Computed values

Q: What does r²SCAN give for BiSb2Te in P-3m1?
A: The width of the hyperbolic range of photon energy is 0.00 eV, the chroma C* is 5, the lightness L* is 87, the redness a* is 5, the yellowness b* is -1 and the least plasma energy over polarisations is 1.81 eV.

Q: What does r²SCAN give for hexagonal Laves phase Be2V?
A: The width of the hyperbolic range of photon energy is 0.00 eV, the chroma C* is 3, the lightness L* is 81, the redness a* is -2, the yellowness b* is 2 and the least plasma energy over polarisations is 2.81 eV.

Task: estimate the r²SCAN result for AlPdGe in F-43m.
Answer: width of the hyperbolic range of photon energy 0.00 eV, chroma C* 13, lightness L* 69, redness a* 10, yellowness b* -9 and least plasma energy over polarisations 7.08 eV

Task: estimate the r²SCAN result for V3CAs in Cmcm.
Answer: width of the hyperbolic range of photon energy 0.00 eV, chroma C* 7, lightness L* 80, redness a* 1, yellowness b* 7 and least plasma energy over polarisations 3.02 eV

Task: estimate the r²SCAN result for GeSbTe2 in R-3m.
Answer: width of the hyperbolic range of photon energy 0.00 eV, chroma C* 1, lightness L* 93, redness a* 0.00, yellowness b* -1 and least plasma energy over polarisations 7.79 eV

Task: estimate the r²SCAN+rVV10 result for Ca2NbON2 in P-3m1.
Answer: width of the hyperbolic range of photon energy 0.89 eV, chroma C* 13, lightness L* 62, redness a* -11, yellowness b* -6 and least plasma energy over polarisations 0.98 eV

Task: estimate the r²SCAN result for AlB2-type LuB2 in P6/mmm.
Answer: width of the hyperbolic range of photon energy 0.00 eV, redness a* -2, least plasma energy over polarisations 5.68 eV and plasmonic quality −ε1/ε2 at 633 nm 0.00

Task: estimate the r²SCAN result for Ga2Zn2Sr in I4/mmm.
Answer: width of the hyperbolic range of photon energy 0.00 eV, chroma C* 8, lightness L* 76, redness a* -7, yellowness b* -4 and least plasma energy over polarisations 5.72 eV